{"compound": "Mn2Ga2S5", "space_group": "P-3m1", "method": "r²SCAN+rVV10", "quadrupole coupling size (Ga) [MHz]": 26.3, "highest NQR line (Ga) [MHz]": 13.1}
{"compound": "Sc₂Mg₂Ag₂CdTl", "space_group": "P4̄m2, No. 115", "method": "r2SCAN", "quadrupole coupling size (Mg) [MHz]": 0.876, "highest NQR line (Mg) [MHz]": 0.234}
{"compound": "Ni₂RuCu", "space_group": "P4/mmm, No. 123", "method": "r2SCAN", "quadrupole coupling size (Ru) [MHz]": 14.4, "highest NQR line (Ru) [MHz]": 4.33, "field gradient Vzz (Cu) [×10²¹ V/m²]": 0.71, "field gradient's asymmetry (Cu)": 0.00, "quadrupole coupling size (Cu) [MHz]": 3.76, "highest NQR line (Cu) [MHz]": 1.88}
{"compound": "FeCo₂GaN", "space_group": "P4/mmm, No. 123", "method": "r2SCAN", "quadrupole coupling size (N) [MHz]": 0.068, "highest NQR line (N) [MHz]": 0.051}
{"compound": "Ti₈ZnBi₂", "space_group": "C2/m, No. 12", "method": "r2SCAN", "quadrupole coupling size (Bi) [MHz]": 170, "highest NQR line (Bi) [MHz]": 28.3}
{"compound": "Cu₆Zn", "space_group": "R3̄, No. 148", "method": "r2SCAN", "quadrupole coupling size (Zn) [MHz]": 2.73, "highest NQR line (Zn) [MHz]": 0.819}
{"compound": "BaCu₂SnS₄", "space_group": "C2, No. 5", "method": "r2SCAN", "quadrupole coupling size (Cu) [MHz]": 50.6, "highest NQR line (Cu) [MHz]": 26.3, "field gradient Vzz (Sn) [×10²¹ V/m²]": 4.10, "field gradient's asymmetry (Sn)": 0.18}
{"compound": "Rh₁₄CuZn", "space_group": "P4/mmm, No. 123", "method": "r2SCAN", "quadrupole coupling size (Zn) [MHz]": 1.37, "highest NQR line (Zn) [MHz]": 0.411}
{"compound": "Ni₂AsTe", "space_group": "P6̄m2, No. 187", "method": "r2SCAN", "quadrupole coupling size (As) [MHz]": 52.6, "highest NQR line (As) [MHz]": 26.3, "field gradient Vzz (Te) [×10²¹ V/m²]": 3.14, "field gradient's asymmetry (Te)": 0.00}
{"compound": "Ti₂RuIr", "space_group": "P4/mmm, No. 123", "method": "r2SCAN", "quadrupole coupling size (Ru) [MHz]": 5.73, "highest NQR line (Ru) [MHz]": 1.72}
{"compound": "CaEu(CN₂)Br₂", "space_group": "Cm, No. 8", "method": "r2SCAN", "quadrupole coupling size (Eu) [MHz]": 76.6, "highest NQR line (Eu) [MHz]": 20.4, "field gradient Vzz (C) [×10²¹ V/m²]": -4.21, "field gradient's asymmetry (C)": 0.05}
{"compound": "CaAu₁₁Ga", "space_group": "C2/m, No. 12", "method": "r2SCAN", "quadrupole coupling size (Ga) [MHz]": 40.4, "highest NQR line (Ga) [MHz]": 20.4}
{"compound": "CoInAs", "space_group": "Pmn2₁, No. 31", "method": "r2SCAN", "quadrupole coupling size (In) [MHz]": 481, "highest NQR line (In) [MHz]": 73.3, "field gradient Vzz (As) [×10²¹ V/m²]": 24.8, "field gradient's asymmetry (As)": 0.49, "quadrupole coupling size (As) [MHz]": 186, "highest NQR line (As) [MHz]": 96.9}
{"compound": "BaSrZnTe₃", "space_group": "Pnma, No. 62", "method": "r²SCAN+rVV10", "quadrupole coupling size (Sr) [MHz]": 11.6, "highest NQR line (Sr) [MHz]": 1.77, "field gradient Vzz (Zn) [×10²¹ V/m²]": -1.43, "field gradient's asymmetry (Zn)": 0.49, "quadrupole coupling size (Zn) [MHz]": 4.23, "highest NQR line (Zn) [MHz]": 1.22}
{"compound": "CdZnAsBr", "space_group": "R3m, No. 160", "method": "r²SCAN+rVV10", "quadrupole coupling size (Br) [MHz]": 34.3, "highest NQR line (Br) [MHz]": 17.1}
{"compound": "NaLiTl2Cl4", "space_group": "Imma", "method": "r²SCAN+rVV10", "quadrupole coupling size (Li) [MHz]": 0.047, "highest NQR line (Li) [MHz]": 0.024}